First-principles data

We ran r²SCAN with half a core hole on an O atom (neighbours Zn at 1.89 Å (which has 4 O), In at 2.06 Å (6 O), In at 2.11 Å (6 O)) in reduced-density amorphous InGaZnO4 (ρ = 5.53 g cm⁻³) (sample 8, generated by quenching, no defect introduced, smeared by 1 eV, energy axis anchored to the peak position measured for ZnO) (remark: such values missed their lab check; a learned potential made the glass) and found that its O K-edge onset energy (σ = 0.25 Mb) is 531.58 eV, its O K-edge XAS centroid (528–548 eV) is 538.45 eV, its energy of the 1st of 2 peaks in the oxygen K-edge X-ray absorption spectrum is 534.4 eV and its energy of the 2nd of 2 peaks in the O K-edge XANES is 538.0 eV. We ran r²SCAN with a full core hole on an O atom (neighbours Ga at 1.87 Å (which has 5 O), Zn at 1.87 Å (3 O), Zn at 1.93 Å (4 O)) in amorphous gallium-zinc oxide (2:1 Ga:Zn) (sample 2, generated by quenching, no defect introduced, smeared by 1 eV, energy axis anchored to the peak position measured for ZnO) (remark: such values missed their lab check; a learned potential made the glass) and found that its O K-edge onset energy (σ = 0.25 Mb) is 531.85 eV, its O K-edge XAS centroid (528–548 eV) is 538.89 eV, its energy of the 1st of 3 peaks in the oxygen K-edge X-ray absorption spectrum is 534.4 eV, its energy of the 2nd of 3 peaks in the O K-edge XANES is 536.8 eV and its O K-edge XAS peak energy E_peak (3rd of 3) is 541.1 eV. When an O atom (neighbours Ga at 1.80 Å (which has 4 O), Ga at 1.86 Å (5 O), In at 2.33 Å (6 O); 2.6 Å from the defect) at an O vacancy (charge 0; the missing O was bonded to 3 Ga; nearest metals Ga at 1.6 Å, Ga at 2.0 Å, Ga at 2.1 Å, In at 3.3 Å and Ga at 3.4 Å) in amorphous indium-gallium oxide (1:2 In:Ga) (broadening = 1 eV, energy calibrated to expt. ZnO peak) is calculated with r²SCAN with half a core hole (remark: such values missed their lab check; a learned potential made the glass; includes a lasting rearrangement of the glass), the O K-edge onset energy (σ = 0.25 Mb) is 531.96 eV, the O K-edge XAS centroid (528–548 eV) is 539.03 eV, the energy of the 1st of 2 peaks in the oxygen K-edge X-ray absorption spectrum is 535.2 eV and the energy of the 2nd of 2 peaks in the O K-edge XANES is 537.9 eV.